Calculated properties

SiClCH₃ adsorbed at the Ni-terminated (100) face of δ-Ni₂Si, with axes b < a < c / rev-vdW-DF2 (remark: this method missed its lab check; some starts fell apart, so it may be short-lived) / formation energy relative to CH₄(g), SiH₄(g), HCl(g) and H₂(g): -1.92 eV